First-principles data

DFT (PBE) gives InGa₂N₃ in P3m1 a me* of 0.08 m0. TPSS gives perovskite RbMnF3 in Pm-3m (+2% biaxial strain in the (001) plane) a me* of 0.48 m0. DFT (PBE) predicts that hexagonal barium titanate in P6₃/mmc ([0001] axis strained by +2%, remaining dimensions unchanged) has a me* of 0.74 m0. Experimentally, unstrained BaTiO3 (P4mm) has an electron mass of 6.5 m_e. DFT (PBE) predicts that TiO2 in Pnma (+1.5% shear strain between [100] and [010]) has a me* of 2.02 m0. In the lab, unstrained TiO2 (anatase, I41/amd) shows an electron mass of 1 m_e (single crystal). vdW-DF-C09 predicts that NaPb₂LaTi₄O₁₂ in P4̄2m has a me* of 0.67 m0. r2SCAN+D3(BJ) gives cubic potassium hexafluorosilicate in Fm3̄m ([001] axis strained by +1.6%, remaining dimensions unchanged) a me* of 0.58 m0. r2SCAN meta-GGA predicts that MgInAlO₄ in Imma (-1.5% biaxial strain parallel to (001)) has a me* of 0.33 m0. r2SCAN+D3(BJ) gives gamma-gallium selenide in R3m a me* of 0.14 m0. In the lab, GaSe (phase not stated) shows an electron mass of 1.6 m_e (along c, indirect-gap conduction band minimum). DFT (PBE) gives ScLuO₃ in P3̄m1 a me* of 1.20 m0. DFT (PBE) gives LaBiFe₂O₆ in R3 (remark: doubtful) a me* of 2.95 m0. DFT (PBE) gives GaAuS₃ in C2/c a me* of 0.51 m0. DFT (PBEsol) predicts that ZrGe₃Si₂N₈ in C2 (+3% biaxial strain parallel to (001)) has a me* of 0.31 m0. rVV10 predicts that CdNiCl₄ in C2/m (remark: doubtful) has a me* of 3.04 m0. r2SCAN meta-GGA gives SrAgSF in P4/nmm a me* of 0.38 m0. DFT (PBE) gives YIn₂Al₂N₅ in Cm (-1% [010] uniaxial strain) a me* of 0.22 m0. DFT (PBEsol) gives KCu2VSe4 in Ama2 (-3% biaxial strain in the (100) plane, other dimensions held) (remark: doubtful) a me* of 2.39 m0. DFT (PBE) predicts that ScTaO₄ (scandium tantalate) in P2₁/c (-2.4% biaxial strain parallel to (001)) (remark: doubtful) has a me* of 1.59 m0. DFT (PBE) predicts that InGa₃P₄ in R3m (+2.4% [11̄00] uniaxial strain) has a me* of 0.08 m0. DFT (PBEsol) predicts that InGa3Al2N6 in Cm (+1% biaxial strain in the (001) plane) has a me* of 0.19 m0. GLLB-SC predicts that half-Heusler TaFeSb in F4̄3m (-1.5% [110] uniaxial strain) (remark: doubtful) has a me* of 0.37 m0. r2SCAN meta-GGA gives an isolated sheet of MgSn₂O₃ (+4% uniaxial strain along the shortest lattice vector) a me* of 0.84 m0. GFN1-xTB (tight binding) gives WMoS₄ in P6̄m2 (+2.4% (0001) biaxial strain, out-of-plane dimension fixed) (remark: doubtful: it relaxed to a cell whose proportions differ from the given one's by over 8%) a me* of 0.79 m0. revPBE predicts that Sn3GeO8 in P2 has a me* of 0.18 m0. PBE+D3(BJ) gives K₃TeF in Pm3̄m (+2.4% (001) biaxial strain, out-of-plane dimension fixed) a me* of 0.27 m0.